r2SCAN+rVV10 gives a Sr2Si(100) [Pnma]/4H SiC(10-10) stack a separation work of 1.74 J m⁻², a shortest film–substrate distance of 2.52 Å and a potential step due to the interface dipole of -2.97 eV.